Simulation summary

the gas-phase dissociation SiF(OSiH3) → SiF + SiH3O by PBE0-D3(BJ)//ωB97X-D3(BJ) (remark: not checked against measurements) → bond dissociation energy (BDE) at 0 K 5.46 eV
a-Al2O3 with an OH site density of 7.2 sites/nm², reaction O-H* + MoOF4 → O-MoOF3* + HF at a full inhibitor layer of (dimethylamino)trimethylsilane (bound by SiMe3(NMe2) + H* → SiC3H9* + C2H7N; 2.7 per nm²), 1.11 nm² cell, gas at 10 Pa by transition-state theory on rev-vdW-DF2//r2SCAN+rVV10 (remark: not checked against measurements; one patch of a glass that a learned potential made; the slab has a lower form; with estimated vibrations) → log10 of the site-normalized net reaction rate in s⁻¹ at 250 °C, with competing channels neglected -4.5, log10 of the site-normalized net reaction rate in s⁻¹ at 400 °C, with competing channels neglected -3.5, log10 of the site-normalized net reaction rate in s⁻¹ at 550 °C, with competing channels neglected -2.8
clean W(110) surface, C atom (in C4F3; bonded to F and C, and to 2 W of the surface) of reacted hexafluorobutadiene (split into 3 × F (on W) and C4F3 (on W)), coverage 0.88 per nm² by RPBE ΔSCF on r2SCAN+rVV10 geometries (remark: not checked against measurements; other products may be lower) → C 1s CLS (reference: C bonded to 2 F and C in C4F6 gas, adsorbate-free surface WF added) -5.75 eV
otherwise clean GaAs(110) surface, reaction AsH2* → AsH* + H* (decomposition of an adsorbed fragment; the group's H moves to a surface As atom that is three or more bonds from its site, and its As atom bonds to a surface As atom that is three or more bonds from its site) at two bonded surface atoms (Ga-AsH2 and As-H), 1.35 nm² cell by r2SCAN+rVV10 → zero-point correction to the activation barrier -0.04 eV, change in zero-point energy on reaction -0.02 eV
AlN (space group F-43m), Y on Al's site at the intrinsic stacking fault on (111), charge 0 by HSE06 on r2SCAN geometries (VASP) (remark: not checked against measurements) → E_seg at the site nearest the fault plane, negative for binding -0.064 eV, segregation energy at the lowest-energy site near the fault (negative = bound) -0.143 eV
ordered PbZr0.5Ti0.5O3 (space group R3m), Sb substitutional on Pb, on the 3a site with 9 O neighbours at a mean 2.77 Å by hybrid DFT (HSE06) (remark: this method missed its lab check on levels) → 0–0 transition energy for hole capture starting from charge state 0 3.30 eV, relaxation energy E_rel (hole capture, initial charge 0) 1.19 eV, mean phonon energy ħω for hole capture at q = 0 73 meV, classical hole capture barrier from the configuration coordinate diagram (initial charge 0) 0.94 eV, E_em (radiative h⁺ capture, initial charge 0) 2.12 eV, emission FWHM at room temperature for hole capture in charge state 0 0.73 eV
hcp Ru(0001) roughened by 0.5 monolayer of its own atoms on random lattice sites and then with 7.9 O atoms per nm², deposited at random and annealed, mean of 2 samples, 101 Å² surface cell by LAK + Boltzmann transport (remark: the same calculation in r2SCAN missed its lab check) → 1 − p, with p the Fuchs specularity parameter (0 for specular reflection) 0.832, surface-scattering contribution to the resistivity–thickness product per surface, thick-film limit 5.96 μΩ cm nm
amorphous In-Ga-Zn oxide (In:Ga:Zn = 2:1:1), O atom (bonded to 2 In and 1 Ga; 3.78 Å from the defect) at an O vacancy (charge +2; the missing O was bonded to 2 In and 1 Ga; nearest metals In at 2.2 Å, Ga at 2.7 Å, Zn at 2.7 Å, In at 2.7 Å and Zn at 3.0 Å) by DFT (r2SCAN) (remark: not checked against measurements; a learned potential made the glass; without the cell's charged background, about 0.2 eV higher per unit of positive charge; with the core hole its sign may differ) → O 1s binding energy shift without final-state effects, relative to the O average in the defect-free film 0.30 eV, O 1s BE shift (initial state only, same atom, defective minus pristine) 0.14 eV
wurtzite AlN with 16.7% Mg and 16.7% Si on the cation sublattice, (0001) film at +2% biaxial strain, one quasi-random Al32Mg8Si8N48 cell, single domain by r2SCAN+rVV10 → clamped-ion piezoelectric stress constant e33 -0.32 C/m2, ionic contribution to the piezoelectric coefficient e33 2.18 C/m2, clamped-ion elastic modulus C33 429 GPa
reaction 3 MoCl4(g) + 1/2 Si2Cl6(g) + 15/2 H2(g) → Mo3Si(s) + 15 HCl(g) by r2SCAN+rVV10//rev-vdW-DF2 (remark: this method missed its lab check, putting depositions too far uphill) → E_elec(products) − E_elec(reactants) 3.41 eV, free energy change of the reaction at 200 °C, 1 bar of each gas 0.98 eV, free energy change of the reaction at 300 °C, 1 bar of each gas 0.47 eV, free energy change of the reaction at 400 °C, 1 bar of each gas -0.04 eV
aqueous [In(C3H7NO2)(OH)(H2O)4]²⁺ ion, octahedral, singlet, ligand bound by 1 carboxyl O, protonated at amine N; ligand, in any protonation state: β-alaninate by B3LYP-D4/C-PCM with no outer waters → internuclear distance between the most positively charged H and the O bonded to it 0.973 Å, ZPVE 587.0 kJ mol⁻¹, indium coordination number (CN) 6
wurtzite AlN with 4.17% Mg and 2.08% Ta on the cation sublattice, stress-free, one quasi-random Al45Mg2TaN48 cell, single domain by DFT (r2SCAN) (remark: the same calculation in r2SCAN+rVV10 missed its lab check) → piezoelectric charge constant d33 5.8 pm/V, piezoelectric charge constant d31 -2.3 pm/V, piezoelectric charge constant d15 -2.5 pm/V, piezoelectric strain coefficient d33,f of a laterally clamped film, along c 4.43 pm/V
a-SiO2 with an OH site density of 4.1 sites/nm², reaction O-[C3H9Si]* + Hf(NEtMe)4 → O-Hf(NEtMe)3* + [C3H9Si]NEtMe (Hf(NEtMe)4 = tetrakis(ethylmethylamido)hafnium) at a full inhibitor layer of (dimethylamino)trimethylsilane (bound by SiMe3(NMe2) + H* → SiC3H9* + C2H7N; 2.8 per nm²), less one molecule per cell,, 1.45 nm² cell by r2SCAN+rVV10 (remark: one patch of a glass that a learned potential made; the slab has a lower form) → Bader charge of the reacting O atom at the transition state -1.64 e, Bader charge of the reacting Si atom at the transition state 2.97 e, Bader charge of the reacting Hf atom at the transition state 2.42 e, Bader charge of the reacting N atom at the transition state -1.32 e
monoclinic HfO2 (space group P21/c), vacancy–F defect pair (V_O–F_O), on the O site with 3 Hf neighbours at a mean 2.08 Å and the O site with 3 Hf neighbours at a mean 2.08 Å, net spin 0 μB at charge +3 and 1 μB at charge +2 by HISS (remark: the pair isn't bound at some charges; such values missed their lab check) → energy released on relaxing charge state +3 from the equilibrium geometry of charge state +2 to its own 1.40 eV, Huang–Rhys factor for lattice relaxation after the charge-state change +2 → +3, evaluated in charge state +3 46, ħω_eff, charge state q = +3, along the +3/+2 configuration coordinate 26 meV, energy released on relaxing charge state +2 from the equilibrium geometry of charge state +3 to its own 1.40 eV, Huang–Rhys factor for lattice relaxation after the charge-state change +3 → +2, evaluated in charge state +2 45, ħω_eff, charge state q = +2, along the +3/+2 configuration coordinate 27 meV
a-TiO2 with an OH site density of 4.1 sites/nm², reaction [C6H5N]H* + Hf(NMe2)4 → [C6H5N]Hf(NMe2)3* + HNMe2 (Hf(NMe2)4 = tetrakis(dimethylamido)hafnium) at a full inhibitor layer of aniline (bound by aniline + OH* → C6H6N* + H2O; 2.7 per nm²), 1.46 nm² cell by r2SCAN+rVV10 (remark: one patch of a glass that a learned potential made) → shorter reacting H-N distance at the transition state 1.17 Å, larger reactive H-N separation at the transition state 1.49 Å, shorter reacting Hf-N distance at the transition state 2.21 Å, larger reactive Hf-N separation at the transition state 2.54 Å
gas-phase dissociative ionization e⁻ + 1-C6H12 → CH3CH2CH2CHCHCH2⁺ + H + 2 e⁻, parent molecule: 1-hexene by B2GP-PLYP-D3(BJ)//ωB97X-D3(BJ) (remark: this method's mean absolute error is over its lab check's limit) → thermochemical onset at 0 K 10.67 eV